Calculated properties

crystal, space group, system, theory, remark, result
ZnInGaO₄, "R3m, rhombohedral", P(Zn) center, DD-RSH-CAM, this charge state isn't settled, "nearest-neighbour distance d_NN of P (neighbour: O), charge +3 1.54 Å; magnitude of the P displacement from its lattice site for defect charge +3 0.22 Å"
quartz (SiO₂), "P3₂21, trigonal", "Nb(Si) center, net spin 1 μB at charge 0 and 2 μB at charge -1", HSE06, -, generalised configuration coordinate offset ΔQ between the 0 and -1 charge states 2.86 amu^½ Å; largest single-atom relaxation between charge states 0 and -1 0.27 Å
bare Ru(0001) surface, -, "tetrakis(dimethylamido)hafnium adsorbed on a full inhibitor layer of bis(dimethylamino)dimethylsilane (bound by SiMe2(NMe2)2 → SiC6H17N2* + ½ H2; 1.9 per nm²), 1.57 nm² cell", r2SCAN+rVV10, not checked against measurements, molecular ΔE_ads (negative for binding) -0.74 eV